First-principles data

Compound; Symmetry; System; Theory; Remark; Result
Ca5ZnO6; P2/m, No. 10; -; DFT-PBE; -; volume per atom 13.5 Å³ per atom
HfZrGe2S8; P2, No. 3; -; MACE-MPA-0 (machine-learned potential); -; "Hill shear modulus 9.39 GPa; Hill-averaged Young's modulus 24.15 GPa; VRH Poisson's ratio 0.285; longitudinal sound speed in the polycrystalline material 3.077 km s⁻¹; shear sound speed (polycrystalline) 1.687 km s⁻¹; θ_D^el 184.1 K"
AlB3N4; Imm2, No. 44; -; r2SCAN+D3(BJ); -; formation energy from the elements -0.95 eV/atom
rutile VO2; P42/mnm; +2.4% uniaxial strain along [001], other dimensions held; SevenNet-0 (machine-learned potential); -; "strain energy per atom 6.304 meV atom⁻¹; σ_uniaxial (tensile > 0) 5.757 GPa"
HfNb2VC4; R3m, No. 160; +0.5% biaxial strain parallel to (0001); MACE-MPA-0 (machine-learned potential); -; volume per atom 11.1 Å³ per atom
RuNiGe4; R-3m, No. 166; +1% biaxial strain parallel to (11-20); DFT-PBEsol; -; volume per atom 16.0 Å³ per atom
CoAgCu; P3m1, No. 156; -; DFT-PBE; "not the ground state; doubtful: it includes the strain energy of another functional's geometry"; formation energy from the elements 0.30 eV/atom
2H-gold; -; +5.4% shear deformation between [1-100] and [0001]; DFT-PBEsol; -; "electronic density of states near the Fermi level (within about 0.2 eV) 0.314 states/eV per atom; average Fermi velocity 12.50 10⁵ m/s"
Au3In2Sn3; Pm, No. 6; -3.6% biaxial strain parallel to (010); DFT-PBE; -; first-shell Sn bond distance (max.) 3.584 Å
Al3As2Sb; P3m1, No. 156; -; SCAN; -; lowest zone-center optical phonon frequency (negative if imaginary) 54.21 cm-1
Sn3Se2Te; P-3m1, No. 164; -0.75% biaxial strain parallel to (0001); SevenNet-0 (machine-learned potential); -; volume per atom 29.2 Å³ per atom
TaNbAsP; Imm2; +1.5% biaxial strain in the (001) plane, other dimensions held; DFT-PBE; -; "average Fermi velocity 3.367 10⁵ m/s; strain energy per atom 10.01 meV atom⁻¹; average in-plane stress (tensile positive) 6.378 GPa"
LuBiAl2O6; P4/mmm, No. 123; -; PBEsol+U; -; volume per atom 10.1 Å³ per atom
W3MoSe5Te3; P3m1; -1.5% biaxial strain in the (0001) plane; rev-vdW-DF2; -; volume per atom 21.9 Å³ per atom
WMo2S6; Cm, No. 8; uniaxial [010] strain of +0.75%; MACE-MPA-0+D3(BJ) (machine-learned potential); -; volume per atom 17.7 Å³ per atom
CoPdSbAs; Pmm2, No. 25; -; DFT-PBEsol; -; volume per atom 16.7 Å³ per atom